Computed values

With r2SCAN, we obtain for ferroelectric LiNbO₃ (space group #161) a calculated Eg (direct) of 4.073 eV. Measurements on it find a smallest direct gap of 3.9 eV (single crystal, 298 K, direct transition).